First-principles data

MgZn7O8 (space group P3m1) by Boltzmann equation in r2SCAN → r2SCAN Boltzmann-transport lattice thermal conductivity anisotropy (highest/lowest direction) at 300 K 1.18, lattice contribution to the thermal conductivity along the least conducting axis at 300 K, calculated by solving the BTE with the r²SCAN functional 27.34 W/(m K), mean relative phonon linewidth at 300 K (BTE, r2SCAN) 0.90 %, average lattice thermal conductivity at 300 K (r2SCAN) 29.02 W/(m K)
BaCu2O2 (space group I41/amd), (103) face by r2SCAN+rVV10 → E_surf 0.89 J/m²
SrAu4Zn6 (space group P-6m2) by r²SCAN → density 10.52 g/cm3, E_compound − E_competing phases 18 meV/atom, E_coh per atom 2.57 eV per atom, DOS at EF 0.40 per eV per atom
stannite-type Cu2CdSiTe4 by HSE06 → highest zone-centre vibrational wavenumber from HSE06, excluding the LO shift 368 cm⁻¹, HSE06 differential Raman cross section per unit volume of the most intense peak between 150 and 450 cm⁻¹ 7201.5 10⁻⁹ per cm and steradian, total Raman scattering efficiency in the 150–450 cm⁻¹ range (HSE06, LO modes excluded) 10525.9 10⁻⁹ per cm and steradian, integrated intensity of the strongest Raman peak between 150 and 450 cm⁻¹ relative to the whole spectrum (HSE06) 49 %, HSE06 frequency of the most intense Raman mode in the 150–450 cm⁻¹ range 151 cm⁻¹
Ga4GeSb2Te (space group I-4), temperature: 900, bands: hse06, carriers: electrons, doping: 19 by AMSET without the carriers' screening of phonons (r2SCAN's bands fitted to HSE06's, with spin-orbit coupling) → inverse electron lifetime due to polar phonons in the impurity-free crystal at 900 K 20.9 per ps, S (AMSET, ne = 10¹⁹ cm⁻³, T = 900 K) -333 μV/K, n-type power factor anisotropy at 900 K (AMSET, best-axis peak over worst-axis value at the same doping) 1.3
Cs2Zr(BO3)2 (space group R-3m) by HSE06 → calculated minimum direct energy gap 5.22 eV
Mg2CdZn2Te5 (space group I-4m2) by r2SCAN+rVV10 → calculated minimum direct energy gap 1.91 eV
Sc7As3Te6 (space group C2/m) by r2SCAN+rVV10 → K0 56 GPa
Mg6Pd (space group Cmcm), (111) face by r²SCAN → E_surf 0.87 J/m²
cubic germanium(II) telluride (space group Fm-3m), treated as non-magnetic by rev-vdW-DF2 → enthalpy of formation -0.09 eV per atom [experimental value: GeTe (R3m): formation enthalpy -7.8 kcal/mol (298 K)]
Ba3Ga2Ge2 (space group Immm) by r²SCAN → line resistivity at 8 nm linewidth and 300 K (square cross-section, r2SCAN) 66.1 μΩ-cm
scheelite-type calcium selenate by r2SCAN+rVV10 → shear modulus 47 GPa, Young's modulus 120 GPa
SmAgIn2 (space group P4/mmm) by r²SCAN → density 8.48 g/cm3, E_compound − E_competing phases 73 meV/atom, DOS at EF 0.63 per eV per atom
LaGaOSe2 (space group Pca21) by r²SCAN → κph,a (300 K, r2SCAN BTE) 4.47 W/(m K), phonon thermal conductivity along b at 300 K from r²SCAN Boltzmann transport calculations 2.07 W/(m K), c-axis lattice thermal conductivity at 300 K from the Boltzmann transport equation with r2SCAN 5.24 W/(m K), mean free path above which phonons carry half of the heat at 300 K (Boltzmann transport, r²SCAN) 32.0 nm, direction-averaged phonon thermal conductivity of the isotopically pure crystal at 300 K from the Boltzmann transport equation with r2SCAN 4.00 W/(m K), 4-phonon to total scattering rate ratio for heat-carrying modes (phonon BTE, r2SCAN, 300 K) 6.2 %
ZnTe6O13 (space group R-3) by r2SCAN, of the electrons alone, at long wavelengths → double refraction 0.131, refr. index 2.216
Ca4Ti4O11 (space group P1) by r2SCAN+U → maximum local magnetic moment 0.69 μB, magnetization 0.00 T, energetic preference for ferromagnetism over the lowest-lying alternative ordering -28 meV per magnetic atom
chalcopyrite copper aluminium disulphide by a thermal average over PBEsol's bands (fitted to HSE06's, with spin-orbit coupling) → hole transport effective mass m*σ from HSE06 bands 1.289 m_e
BaZn2O3 (space group Cmc21), temperature: 300 by HSE06 → c-axis lattice thermal conductivity at 300 K from the Boltzmann transport equation with HSE06 3.87 W/(m K)
Nb2NiSi2 (space group C2/m) by r²SCAN → volume per atom 14.2 Å3/atom
TaVO5 (space group P212121) by r2SCAN+rVV10 → shear modulus 42 GPa, Young's modulus 94 GPa
ZrMo2Al4 (space group I4/mmm) by r²SCAN → enthalpy of formation -0.41 eV per atom
YAlGeO5 (space group Pbam) by an independent-particle absorption spectrum (r2SCAN, shifted to HSE06's gap) → calculated blueshift of the optical absorption onset from the electronic band gap 0.04 eV, optical birefringence at 589 nm 0.047, refractive index at 589 nm 1.87
Ti5Al2CN2 (space group R-3m) by Boltzmann equation in r2SCAN → ratio of coherence conductivity κc to total lattice thermal conductivity κL at 300 K (BTE with the r2SCAN functional) 0.84 %, mean relative phonon linewidth at 300 K (BTE, r2SCAN) 0.47 %
MnV2O5 (space group Cmcm), (011) face by r²SCAN → E_surf 0.73 J/m²
V3GaN (space group Cmcm) by PBEsol → volume per atom 11.6 Å3/atom
MgBeSe2 (space group I-42d) by r²SCAN → calculated Kane energy at the minimum direct band gap 0.00 eV
Pb2Sb2Te4S (space group P-3m1) by HSE06+D3 → enthalpy of formation -0.29 eV per atom
SrGa4Se7 (space group Pc) by r2SCAN+rVV10 → density 4.85 g/cm3, E_compound − E_competing phases 30 meV/atom, E_coh per atom 3.71 eV per atom
HgBe2Se3 (space group Cc) by perturbation theory (r2SCAN) → high-frequency dielectric constant used as input to AMSET 7.0
calcium-ferrite-type CaGa2O4 (space group Pnma) by G₀W₀@r2SCAN → calculated minimum direct G0W0 band gap without excitonic effects 5.87 eV
Hg2In5Te2 (space group Cmce), (210) surface by r2SCAN+rVV10 → workfunction 3.99 eV
Ca2CuO3 (dicalcium cuprate) (space group Immm) by Boltzmann equation in r2SCAN+U (remark: without scattering by spins) → ratio of κph along the most conductive direction to that along the least conductive (300 K, Boltzmann equation, r²SCAN+U) 1.30, κ_lat along the lowest-conductivity axis (T = 300 K, BTE, r²SCAN+U) 8.74 W/(m K), r2SCAN+U direction-averaged lattice thermal conductivity κL at 300 K 9.71 W/(m K)